Task: estimate the PBEsol ΔSCF on r2SCAN+rVV10 geometries result for an O atom (bonded to H and O, and to Zr of the surface; donating an H bond to O) of intact adsorbed H2O2 on bare monoclinic ZrO2(-111) (coverage 0.75 per nm²) (remark: its lab check passed, but had no case like this; at best metastable, as a reacted form is lower; less sure, as electrons probably drifted into a level that the hole pulls down).
Answer: EB(O 1s) (adsorbate-free surface E_vac = 0, calibrated to one experimental line) 538.56 eV and O 1s binding energy shift relative to the substrate peak 3.22 eV

Task: estimate the rev-vdW-DF2//r2SCAN+rVV10 result for the reaction O-H* + O-SiH3* → (O)2SiH2* + H2 (later ligand exchange; following O-H* + SiH3(NiPr2) → O-SiH3* + HNiPr2; the grafted Si is bonded to one O of the surface) on SiO2(101) (α-cristobalite, 4.9 single silanols/nm²) (cell area 1.63 nm²) (remark: not checked against measurements).
Answer: ΔE_rxn (to separated products) -0.65 eV, ΔEr to the adsorbed state, before desorption -0.70 eV and desorption energy E_des of the gaseous product 0.06 eV

Q: What does RPBE//rev-vdW-DF2 give for the reaction Ru(Me-amd)2(CO)2* → Ru(CH3NC(CH3)NCH2)(Me-amd)(CO)2* + H* on Ru(0001) precovered with 3.8 NH per nm² (1.59 nm² cell, Me-amd: N,N'-dimethylacetamidinate)?
A: The apparent activation barrier, referenced to the gas-phase reactant is 1.04 eV.

Q: What does PBE0-D3(BJ)/SMD//B3LYP-D4 with no outer waters and a literature proton hydration energy give for the acid–base equilibrium [Co(C2H7NO)(H2O)4]³⁺ ⇌ H⁺ + [Co(C2H6NO)(H2O)4]²⁺ in aqueous medium (ligand, in any protonation state: ethanolamine) (remark: the same calculation in ωB97M-V/SMD missed its lab check; the method's mean absolute error on like measurements is 4.1 log units)?
A: The dissociation constant (pKa, 25 °C) is -4.0.

Q: What does rev-vdW-DF2//r2SCAN+rVV10 give for the etch step PF3(g) → F (on 2 Mg) + PF2 (on 2 Mg and 1 O), with the surface's Mg-O parted (PF3 breaking its P-F bond) on clean MgO(100) surface (cell area 1.41 nm²) (remark: not checked against measurements; the path starts from an adduct; the saddle covers only a later part of the step; the saddle may be that of another motion)?
A: The activation energy Ea referenced to the path's starting point is 1.02 eV and the saddle-point energy relative to the separated-reactant asymptote is -0.18 eV.

Task: estimate the r2SCAN+rVV10//rev-vdW-DF2 result for CHCCHCHCCH on the (100) surface of rhodium (remark: the same calculation in rev-vdW-DF2 missed its lab check).
Answer: binding energy to the surface (negative if bound) -7.37 eV and E_f (vs. CH4(g), H2(g)) 5.23 eV

Q: What does HSE06 give for vacant N site near the junction of Si2N2O with the (001) surface of Si (a-Si2N2O side, 1.4 Å from interface 1, site with 3 Si nearest neighbors) (remark: one site in one model; this method missed its lab check)?
A: The isotropic Si-29 hyperfine coupling constant of the atom with the largest spin density, charge state 0 is -961.9 MHz.

Task: estimate the PBEsol on r2SCAN geometries result for zinc diffusing interstitially in W in Pm-3n (remark: the same calculation in r2SCAN missed its lab check).
Answer: highest saddle-point energy relative to the substitutional solute 6.01 eV

Task: estimate the ωB97M-V/SMD//B3LYP-D4 with 12 explicit outer waters result for the binding of C2H3O2⁻ to [Fe(C2H3O2)(H2O)5]⁺ in water to form [Fe(C2H3O2)2(H2O)4] and H2O (ligand, in any protonation state: acetate) (remark: this method missed its lab check; the method's mean absolute error on like measurements is 2.5 log units).
Answer: decadic logarithm of the complexation constant at 25 °C -0.4 and standard reaction Gibbs energy at 25 °C 2.4 kJ/mol

Task: estimate the HSE06 ΔSCF on r2SCAN+rVV10 geometries result for an N atom (in C8H20N2OTa; bonded to C and Ta, and to Hf of the surface) of the adsorbed product of the step O-Ta(NtBu)(NEt2)2* + H2O → O-Ta(NtBu)(NEt2)(OH)* + HNEt2 (earlier: Ta(NtBu)(NEt2)3 binds at O-H and loses NEt2 as HNEt2) on hydroxylated monoclinic HfO2(-111), with 2.3 terminal OH and 2.3 bridging OH per nm² (coverage 0.76 per nm²) (remark: not checked against measurements; the product may have lower forms).
Answer: core-level N 1s binding-energy shift (relative to N bonded to C and Ta in gaseous Ta(NtBu)(NEt2)3) -0.03 eV

Task: estimate the r2SCAN+rVV10//rev-vdW-DF2 result for OH adsorbed on Si-terminated HfSi(210) (axes b < c < a) (remark: the same calculation in rev-vdW-DF2 missed its lab check).
Answer: E_f (vs. H2O(g), H2(g)) -1.32 eV

Q: What does rev-vdW-DF2 give for the SnSSe/SnS2 heterobilayer (SnSSe on top, ordered Se-Sn-S from the bottom) under interlayer sliding from AbC AbC to AbC BcA stacking (stacking order: bottom → top, anions: uppercase, in-plane lattices: strained to match) (remark: not checked against measurements; sensitive to the choice of valence shells)?
A: The AbC AbC-stacked interlayer binding energy is 17.70 meV/Å², the sliding barrier starting from the AbC AbC stacking configuration is 28.13 meV per unit cell, the Eb per area for sliding from AbC AbC stacking order is 2.353 meV/Å², the sliding energy barrier from AbC BcA stacking is 8.14 meV per unit cell and the peak interlayer shear stress out of AbC AbC stacking is 463 MPa.

Task: estimate the r2SCAN result for an O atom (bonded to 2 In and 2 Zn; 3.80 Å from the defect) at an O vacancy (charge +2; the missing O was bonded to 3 In and 1 Zn; nearest metals In at 2.3 Å, Zn at 2.4 Å, In at 2.7 Å, In at 2.8 Å and In at 3.0 Å) in amorphous In-Zn-O with In:Zn = 2:1 (remark: such values missed their lab check; a learned potential made the glass; includes a lasting rearrangement of the glass).
Answer: electric quadrupole coupling constant C_Q of the O-17 nucleus 2.74 MHz and asymmetry parameter η of the electric field gradient tensor 0.76

Task: estimate the LDA result for a monolayer of AlInTe3 adopting the α-In2Se3 structure, layer sequence Te–In–Te–Al–Te from top to bottom (AbBaC-stacked polar form on its own relaxed lattice, the reference polar form having its fourfold metal below) (remark: not checked against measurements; the gap closes away from the polar form, so it's sensitive to the k-mesh).
Answer: total energy minus that of the polar structure 2.85 meV per 5-atom cell

Q: What does B3LYP-D4/C-PCM give for the intermediate in the aqueous cleavage of the Si-Si bond of SiH3-SiH3 (a cluster model of silicon) by HF2⁻ (1 further explicit water, etchant at 1 mol/L, associative path; at this point: adduct)?
A: The interatomic distance r(Si-Si) for the bond to the departing group is 2.343 Å, the silicon–fluorine distance in the new bond is 2.156 Å and the angle between the newly bound group and the leaving group at the reaction center is 86 degrees.

Task: estimate the rev-vdW-DF2 result for the reaction Hf(N(CH3)2)(NH2)(Cp)* + H* → Hf(NH2)(Cp)* + HN(CH3)2* on Hf/N-terminated HfN(100) (remark: this method puts whole depositions too far uphill).
Answer: energy of reaction with all species adsorbed separately 0.89 eV